Calculated properties

- Al2Br3I3 (space group P-6), at 3 GPa: HSE06+D3(BJ) calculated band gap 3.3 eV
- rhombohedral Ca3NiMnO6 (space group R-3c), under biaxial strain of -1.2% in the (11-20) plane: DFT-PBEsol (remark: not the ground state) net moment 0.5 μB per atom
- InAlP2 (space group P3m1): DFT-PBEsol lattice constant a 4.001 Å, lattice constant c 13.17 Å, density 3.706 g/cm³, mean distance to the nearest neighbour 2.425 Å
- trigonal CdHg5S2Te4 (space group P3m1): Stillinger-Weber (force field) elastic constant C44 15.66 GPa, Poisson's ratio (Hill average) 0.343, longitudinal speed of sound in a polycrystal 3.065 km/s, transverse speed of sound in a polycrystal 1.500 km/s, elastic Debye temperature 160.4 K
- Ti5SSe5Te4 (space group P3m1), on the lattice of Hf5SSe5Te4: TM density of states within about 0.4 eV of the Fermi level 0.622 states/eV per atom
- orthorhombic RhPd3 (space group Pmmm): DFT-HSE06 (remark: doubtful) density of states within about 0.2 eV of the Fermi level 0.472 states/eV per atom, largest spin moment on one atom 1.620 μB
- tetragonal MnPt9Au2 (space group P4/mmm), under biaxial strain of -1.5% in the (100) plane: MACE-MPA-0 (machine-learned potential) energy relative to the unstrained cell 4.479 meV/atom, mean in-plane stress, positive in tension -3.161 GPa
- tetragonal KNa2VO4 (space group I-42m): RPA@r2SCAN energy of formation -2.3 eV per atom
- orthorhombic Zr4TiAl3 (space group Fmmm): SevenNet-l3i5 (machine-learned potential) volume 20 Å³ per atom
- TiCo2P2 (space group I4/mmm): MACE-MPA-0 (machine-learned potential) volume 12 Å³ per atom
- CrRuCo4Al2 (space group R-3m): DFT-PBEsol energy of formation -0.2 eV per atom
- rhombohedral LaSn2BiO6 (space group R-3), +0.5% strain applied along the [11-20] axis: DFT-r2SCAN (remark: doubtful) hole mass (harmonic mean over directions) 1.587 m_e
- tetragonal Sr2OTe (space group P4/nmm), under 8 GPa: DFT-r2SCAN onset of strong absorption (10 per μm) 3.365 eV, reflectance at 589 nm 17.82 %, refractive index at 589 nm 2.461, extinction coefficient at 589 nm 0.004, refractive index at 193 nm 2.313, extinction coefficient at 193 nm 1.756
- tetragonal Sr2ZrNi3Sb4 (space group P-4m2): DFT-HSE06 calculated band gap 0.0 eV
- orthorhombic Cd5S3Te2 (space group Imm2), under biaxial strain of +1.5% in the (010) plane: DFT-r2SCAN mean in-plane stress, positive in tension 1.177 GPa
- KTlBa2Br6 (space group R3): DFT-HSE06 density 3.797 g/cm³, mean distance to the nearest neighbour 3.232 Å, lattice constant a 8.341 Å, lattice constant c 21.73 Å, mean distance from the Ba site to its 6 nearest neighbours 3.227 Å